With r2SCAN ΔSCF on r2SCAN+rVV10 geometries, we obtain for a surface Al atom (bonded to 5 O; 2.2 Å below the surface's top heavy atom) of pristine surface of amorphous Al2O3 (remark: one small patch, and a learned potential made the glass) an Al 2p3/2 chemical shift referenced to the substrate's own Al 2p3/2 line of 0.37 eV, an initial-state contribution to the Al 2p3/2 core-level shift relative to the substrate peak of 0.31 eV and a ΔBE_final(Al 2p3/2) vs. substrate peak of 0.06 eV.